K2ZnSnSe4 in No. 121
functional: r²SCAN, of the electrons alone
refractive index: 2.296
optical birefringence: 0.345

PbZnS2 in Pnma
functional: r²SCAN, of the electrons alone, at long wavelengths
refractive index: 2.712
optical birefringence: 0.079

PmTaO4 in P21/c
functional: r²SCAN, of the electrons alone, at long wavelengths
refractive index: 2.157
optical birefringence: 0.049

PtSnSe in No. 29
functional: r²SCAN, of the electrons alone, at long wavelengths
refractive index: 4.520
optical birefringence: 0.082